DFT results

SrZnAl (Pnma, No. 62) was studied in r2SCAN meta-GGA, where its λ at the reflectance dip equals 450 nm and its minimum reflectance of the dip equals 51 %.
SrCu2Al2 (P4/nmm, No. 129) was studied in r2SCAN meta-GGA, where its λ at the reflectance dip equals 520 nm and its minimum reflectance of the dip equals 61 %.
Mg3Pd2Ga2 (R-3m, No. 166) was studied in r2SCAN meta-GGA, where its λ at the reflectance dip equals 410 nm and its minimum reflectance of the dip equals 52 %.
Ti6Ge2Si (P-62m) was studied in r2SCAN meta-GGA, where its λ at the reflectance dip equals 480 nm and its minimum reflectance of the dip equals 42 %.
Within r2SCAN meta-GGA, TiNiP (P-62m, No. 189) is found to have a λ at the reflectance dip of 670 nm and a minimum reflectance of the dip of 45 %.
SrNbO3 (P4/mbm, No. 127) was studied in r2SCAN meta-GGA, where its λ at the reflectance dip equals 500 nm and its minimum reflectance of the dip equals 0.0 %.
Within r2SCAN meta-GGA, Nb3VRu4 (P4/mmm, No. 123) is found to have a λ at the reflectance dip of 620 nm and a minimum reflectance of the dip of 57 %.
TiNbGe (P-62m, No. 189) was studied in r2SCAN meta-GGA, where its λ at the reflectance dip equals 440 nm and its minimum reflectance of the dip equals 41 %.